At the HSE06 level, the LiMg4Os2H13 (10-10) surface (P63/mmc) (terminated by a half layer of Mg4H6 over 4 H, from the bulk band edges) shows an ionization potential (IP) of 5.67 eV.